Computed values

ZnHg2Se3 (space group Cc, No. 9) | r2SCAN+rVV10 | ρ: 7.33 g/cm3 | energy above the lowest-energy combination of other phases: 23 meV atom⁻¹ | atomization energy per atom: 2.30 eV/atom
TiRb2Si3O9 (space group P6_3/m, No. 176) | r²SCAN | ρ: 3.60 g/cm3 | energy above the lowest-energy combination of other phases: -36 meV atom⁻¹ | atomization energy per atom: 6.02 eV/atom
MoNb2Ti (space group F-43m, No. 216) | r²SCAN | ρ: 8.09 g/cm3 | energy above the lowest-energy combination of other phases: 76 meV atom⁻¹ | atomization energy per atom: 5.79 eV/atom | D(EF): 1.44 per eV per atom
Sr2PbN2 (space group P42/mbc) | r²SCAN | ρ: 6.54 g/cm3 | energy above the lowest-energy combination of other phases: 132 meV atom⁻¹ | atomization energy per atom: 3.75 eV/atom
La3Si2 (space group P4/mbm) | r²SCAN | ρ: 5.55 g/cm3 | energy above the lowest-energy combination of other phases: 12 meV atom⁻¹ | atomization energy per atom: 4.93 eV/atom | D(EF): 0.80 per eV per atom; vs expt.: density = 5.633 g/cm³ (X-ray)
CrRh6Ga5 (space group Cmmm) | r²SCAN | ρ: 10.36 g/cm3 | energy above the lowest-energy combination of other phases: -3 meV atom⁻¹ | atomization energy per atom: 4.84 eV/atom | D(EF): 0.33 per eV per atom
Nb3N (space group Pnma, No. 62) | LDA | ρ: 8.38 g/cm3 | energy above the lowest-energy combination of other phases: 100 meV atom⁻¹ | D(EF): 0.36 per eV per atom
TaYN2 (space group Pnma, No. 62) | GGA-PBEsol | ρ: 10.09 g/cm3 | energy above the lowest-energy combination of other phases: 17 meV atom⁻¹ | D(EF): 0.21 per eV per atom
Na2AgSb (space group Cmcm) | r2SCAN+rVV10 | ρ: 4.46 g/cm3 | energy above the lowest-energy combination of other phases: -30 meV atom⁻¹ | atomization energy per atom: 2.48 eV/atom
Au6CaGe2 (space group P6/mmm, No. 191) | r²SCAN | ρ: 11.55 g/cm3 | energy above the lowest-energy combination of other phases: 164 meV atom⁻¹ | atomization energy per atom: 3.49 eV/atom | D(EF): 0.31 per eV per atom
GaSiO3 (space group C2/c, No. 15) | r²SCAN | ρ: 4.33 g/cm3 | energy above the lowest-energy combination of other phases: 199 meV atom⁻¹ | atomization energy per atom: 5.53 eV/atom
HfLiGe (space group P4/nmm, No. 129) | r²SCAN | ρ: 8.37 g/cm3 | energy above the lowest-energy combination of other phases: 9 meV atom⁻¹ | atomization energy per atom: 4.52 eV/atom | D(EF): 0.40 per eV per atom
BiAlB2O6 (space group R-3, No. 148) | r²SCAN | ρ: 5.76 g/cm3 | energy above the lowest-energy combination of other phases: 3 meV atom⁻¹ | atomization energy per atom: 6.01 eV/atom
Ti5Sb3 (space group P63/mcm) | r²SCAN | ρ: 6.61 g/cm3 | energy above the lowest-energy combination of other phases: 18 meV atom⁻¹ | atomization energy per atom: 4.43 eV/atom | D(EF): 0.69 per eV per atom
Zn3CuPd (space group I4mm, No. 107) | r²SCAN | ρ: 9.09 g/cm3 | energy above the lowest-energy combination of other phases: 39 meV atom⁻¹ | atomization energy per atom: 2.76 eV/atom | D(EF): 0.25 per eV per atom
Hg5PdPr (space group P4/mmm, No. 123) | r²SCAN | ρ: 12.24 g/cm3 | energy above the lowest-energy combination of other phases: -4 meV atom⁻¹ | D(EF): 0.59 per eV per atom
NiCu6Dy2Ba4O15 (space group Amm2, No. 38) | r²SCAN | ρ: 6.94 g/cm3 | energy above the lowest-energy combination of other phases: 17 meV atom⁻¹
V23Sc4Ge24Sb (space group C2, No. 5) | r²SCAN | ρ: 6.73 g/cm3 | energy above the lowest-energy combination of other phases: 54 meV atom⁻¹ | atomization energy per atom: 4.62 eV/atom | D(EF): 0.33 per eV per atom
InYCa (space group P6_3/mmc, No. 194) | r²SCAN | ρ: 4.63 g/cm3 | energy above the lowest-energy combination of other phases: -9 meV atom⁻¹ | atomization energy per atom: 3.38 eV/atom | D(EF): 0.15 per eV per atom
AcTe (space group Fm-3m) | r2SCAN+rVV10 | ρ: 7.92 g/cm3 | energy above the lowest-energy combination of other phases: -104 meV atom⁻¹ | atomization energy per atom: 4.91 eV/atom | D(EF): 0.62 per eV per atom
SbBO3 (space group C2/c, No. 15) | r2SCAN+rVV10 | ρ: 4.40 g/cm3 | energy above the lowest-energy combination of other phases: 87 meV atom⁻¹ | atomization energy per atom: 5.43 eV/atom
MgSc2N (space group P6_3/mmc, No. 194) | GGA-PBEsol | ρ: 3.05 g/cm3 | energy above the lowest-energy combination of other phases: 30 meV atom⁻¹ | D(EF): 1.01 per eV per atom
Ba3Nb2O7 (space group I4/mmm) | HSE | ρ: 6.57 g/cm3 | energy above the lowest-energy combination of other phases: 33 meV atom⁻¹
V11NiO18 (space group P1, No. 1) | r²SCAN | ρ: 5.06 g/cm3 | energy above the lowest-energy combination of other phases: 24 meV atom⁻¹ | atomization energy per atom: 6.13 eV/atom | D(EF): 0.31 per eV per atom
orthorhombic perovskite CaCsI3, ISPIN = 1 | r2SCAN+rVV10 | ρ: 4.28 g/cm3 | atomization energy per atom: 3.33 eV/atom; vs expt.: CaCsI3 (Pnma): density = 4.1 g/cm³ (single crystal)
NaCl-type BiSc | r2SCAN+rVV10 | ρ: 7.88 g/cm3 | atomization energy per atom: 4.24 eV/atom | D(EF): 0.155 per eV per atom
CrCa2O4 (space group Pna2_1, No. 33) | r2SCAN+U | ρ: 3.65 g/cm3 | energy above the lowest-energy combination of other phases: 28 meV atom⁻¹
Al5Ni2La (space group Immm, No. 71) | r²SCAN | ρ: 4.78 g/cm3 | energy above the lowest-energy combination of other phases: -33 meV atom⁻¹ | atomization energy per atom: 4.54 eV/atom | D(EF): 0.31 per eV per atom
SiTeS (space group P2_1/c, No. 14) | r2SCAN+rVV10 | ρ: 3.56 g/cm3 | energy above the lowest-energy combination of other phases: 29 meV atom⁻¹ | atomization energy per atom: 3.84 eV/atom
AlMn8La18Sb36 (space group C2, No. 5) | r²SCAN | ρ: 6.53 g/cm3 | energy above the lowest-energy combination of other phases: 30 meV atom⁻¹ | atomization energy per atom: 3.97 eV/atom | D(EF): 0.27 per eV per atom
Pb3In3RhNi5 (space group Pmm2, No. 25) | r²SCAN | ρ: 10.34 g/cm3 | energy above the lowest-energy combination of other phases: 55 meV atom⁻¹ | atomization energy per atom: 3.79 eV/atom | D(EF): 0.55 per eV per atom
SnGa2MgN4 (space group I-42m, No. 121) | r2SCAN+rVV10 | ρ: 5.62 g/cm3 | energy above the lowest-energy combination of other phases: 43 meV atom⁻¹ | atomization energy per atom: 4.39 eV/atom